DFT results

Compound & Space group & System & Theory & Remark & Theoretical electronic band gap [eV] & measured \\
\hline
tetragonal CsAgCdTe$_{2}$ (cesium silver cadmium telluride) & I$\bar{4}$m2, tetragonal & - & GW (G0W0@r2SCAN) & - & 2.02 & - \\
Ir4CuAuZn6 & P2/m & - & vdW-DF2 & - & 0.00 & - \\
Ti$_{2}$ZnN MAX phase & - & shear strain of +3.38% between the [0001] and [11$\bar{2}$0] directions & vdW-DF-cx & - & 0.00 & - \\
tetragonal carbon dioxide & P4$_{2}$/mnm, tetragonal & relaxed from P42/mnm & r2SCAN meta-GGA & - & 7.20 & - \\
orthorhombic MoCo$_{3}$NiSi$_{7}$ (molybdenum cobalt nickel silicide) & Pmm2, orthorhombic & - & PBEsol+DMFT & - & 0.00 & - \\
triclinic Ag3 Cu1 S8 Si2 Zn2 & P1, triclinic & -1% [010] uniaxial strain & B1WC & - & 2.44 & - \\
rhombohedral MgAgPt$_{3}$Si (magnesium silver platinum silicide) & R3m, rhombohedral & - & optB86b-vdW & - & 0.00 & - \\
Zn3SSe2 & P3m1 & - & GW (G0W0@r2SCAN) & - & 2.66 & - \\
AlN & F-43m & at 12 GPa & LAK & - & 4.41 & AlN (zincblende, F-43m) at ambient pressure: band gap 5.4 eV (0 K) \\
monoclinic SrZn$_{5}$Te$_{6}$ (strontium zinc telluride) & C2/m, monoclinic & - & HSE06 hybrid DFT & - & 1.04 & - \\
CaPbSn2O6 & Fm-3m & - & HSE06 hybrid DFT & - & 3.26 & - \\
NaHSe & P21/m & +2.25% shear strain between [001] and [010] & DFT (PBEsol) & - & 2.33 & - \\
tetragonal BeHg$_{4}$Te$_{5}$ (beryllium mercury telluride) & I$\bar{4}$, tetragonal & - & HSE06 hybrid DFT & - & 0.63 & - \\
trigonal CsKNaAs (cesium potassium sodium arsenide) & P$\bar{3}$m1, trigonal & using the CsKNaP cell parameters & optB88-vdW & - & 0.40 & - \\
monoclinic Al1 Cu2 Ga1 O2 Se2 & C2, monoclinic & - & HSE06 hybrid DFT & doubtful & 0.50 & - \\
rhombohedral SrAl$_{2}$ZrO$_{6}$ (strontium aluminum zirconium oxide) & R32, rhombohedral & using the BaAl$_{2}$ZrO$_{6}$ cell parameters & DFT (PBEsol) & - & 3.47 & - \\
monoclinic C6 Cl2 N2 S4 & P2$_{1}$/c, monoclinic & at 4 GPa & r2SCAN+D4 & - & 0.55 & - \\
orthorhombic Ni$_{7}$LiCu$_{4}$ intermetallic & Pmm2, orthorhombic & - & optB88-vdW & - & 0.00 & - \\
rhombohedral BiTl$_{2}$FeO$_{6}$ (bismuth thallium iron oxide) & R3, rhombohedral & - & HSE06 hybrid DFT & not the ground state; doubtful: two programs disagree under PBEsol & 1.65 & - \\
rhombohedral ZnSnCl$_{6}$ (zinc tin chloride) & R$\bar{3}$, rhombohedral & -1.5% isotropic strain within the (0001) plane & DSH & - & 4.14 & - \\
trigonal Ta$_{3}$Ir$_{3}$Cu$_{4}$ intermetallic & P3m1, trigonal & - & r2SCAN-L & - & 0.00 & - \\
tetragonal Ga4 In1 P1 Sb4 & I$\bar{4}$, tetragonal & - & GW (G0W0@HSE06) & - & 1.11 & - \\
CrS2 & - & sheet & r2SCAN meta-GGA & not the ground state & 0.00 & - \\
orthorhombic lead telluride & Cmcm, orthorhombic & - & PBE0 & - & 0.97 & PbTe (Fm-3m): band gap 0.29 eV (bulk) \\
monoclinic C$_{7}$H$_{10}$O$_{5}$ & P2$_{1}$, monoclinic & at 0.5 GPa & HSE06+D3(BJ) & - & 6.25 & - \\
Pb2CrWO6 & Fm-3m & +1.6% uniaxial strain along [110], other dimensions held & HSE06 hybrid DFT & - & 0.00 & - \\
BaSrMg2Si2 & P4mm & -3.6% uniaxial strain along [100] & BEEF-vdW & - & 0.00 & - \\
orthorhombic BaNiGa$_{2}$ intermetallic & Cmcm, orthorhombic & shear strain of +2.25% between the [001] and [010] directions & r2SCAN meta-GGA & - & 0.00 & - \\
tetragonal Nb$_{8}$Re intermetallic & I4/mmm, tetragonal & at 12 GPa & HSE06 hybrid DFT & - & 0.00 & - \\
tetragonal Ga$_{3}$Al$_{2}$As$_{5}$ (gallium aluminum arsenide) & I$\bar{4}$m2, tetragonal & +1% isotropic strain within the (001) plane & HSE06 hybrid DFT & doubtful: the k-mesh, or the interpolation on it, may be too coarse & 1.68 & Al0.40Ga0.60As (alloy, F-43m): band gap 1.92 eV (film, 296 K, band-edge photoluminescence peak energy, composition by AES) \\
monoclinic C1 Ge1 Sn1 & P2/c, monoclinic & - & HISS & - & 0.00 & - \\
WC-type tungsten mononitride & - & - & HSE06 hybrid DFT & - & 0.00 & - \\